Simulation summary

Compound; Space group; System; Method; Remark; Result
SrCaRu2Si2; P4mm; -; PET-OMAD-S (machine-learned potential); -; highest zone-centre vibration of the computed cell 384.3 cm⁻¹
NaLi2N9; C2/m, no. 12; -; DFT (PBEsol); -; "highest zone-centre vibration of the computed cell 2190 cm⁻¹; energy of mixing from NaN3 and LiN3 in the R-3m structure 8.190 meV/atom"
CaMgGe; P4/nmm, no. 129; -; MACE-MPA-0 (machine-learned potential); -; highest zone-centre vibration of the computed cell 277.9 cm⁻¹
YTeF; C2/m, no. 12; -; r2SCAN+D3(BJ)-ATM; -; highest zone-centre vibration of the computed cell 418.4 cm⁻¹
Cd5STeSe3; P1; -; HSE06 hybrid DFT; -; "highest zone-centre vibration of the computed cell 258.5 cm⁻¹; energy of mixing from Cd5STe4 and Cd5SSe4 in the I-4 structure 5.047 meV/atom"
Sr2Ag2AsPO8; Amm2; -; r2SCAN meta-GGA; -; "highest zone-centre vibration of the computed cell 1018 cm⁻¹; energy of mixing from SrAgAsO4 and SrAgPO4 in the Cmcm structure 3.475 meV/atom"
Sn2SSe; Pmn2_1, no. 31; -; rVV10; -; highest zone-centre vibration of the computed cell 241.9 cm⁻¹
In2GaAlAsP3; Cm, no. 8; -; r2SCAN meta-GGA; -; "highest zone-centre vibration of the computed cell 407.1 cm⁻¹; energy of mixing from In2GaAlAs4 and In2GaAlP4 in the Cm structure 1.026 meV/atom"
CsRb3N6I2; P4, no. 75; -; r2SCAN meta-GGA; -; "highest zone-centre vibration of the computed cell 2103 cm⁻¹; energy of mixing from Rb2N3I and Cs2N3I in the P4/mbm structure 3.362 meV/atom"
LiFeCl6; P-1, no. 2; in the LiRuCl6 lattice; DFT (PBEsol); -; "highest zone-centre vibration of the computed cell 337.7 cm⁻¹; largest spin moment on one atom 2.216 μB"
Sr2MgN6C6O6; R-3; -; r2SCAN+D3(BJ)-ATM; -; highest zone-centre vibration of the computed cell 1580 cm⁻¹
PtNi3; R-3m, no. 166; -; r2SCAN meta-GGA; doubtful: the result may have an error that comes from the set-up or the analysis; highest zone-centre vibration of the computed cell 282.4 cm⁻¹
tellurium(IV) oxide; P4_2/mbc, no. 135; -; MACE-MPA-0+D3(BJ) (machine-learned potential); -; highest zone-centre vibration of the computed cell 777.0 cm⁻¹
silver indium ditelluride; C2, no. 5; -; SevenNet-0 (machine-learned potential); -; highest zone-centre vibration of the computed cell 152.9 cm⁻¹
Ga2Al2TeS3Se2; P1; -; DFT (PBEsol); -; "highest zone-centre vibration of the computed cell 476.0 cm⁻¹; energy of mixing from GaAlS2Se and GaAlTe2Se in the Cm structure 12.94 meV/atom"
AlB2-type lutetium diboride; -; -; HISS; doubtful; highest zone-centre vibration of the computed cell 778.7 cm⁻¹